Calculations on tetragonal Cu2Pd5Ti in #139 with PET-MAD-S 1.6 (machine-learned potential) yield an elastic stiffness c44 of 89.91 GPa, a VRH Poisson's ratio of 0.304, an isotropic aggregate VP of 4.796 km/s, a vt (polycrystal) of 2.546 km/s and a Debye temperature from elastic wave velocities of 350.6 K.

Calculations on GaAl4PAs4 in Imm2 with PET-MAD-S 1.6 (machine-learned potential) yield a lowest optical phonon frequency at Γ (imaginary shown as negative) of 75.93 cm^-1.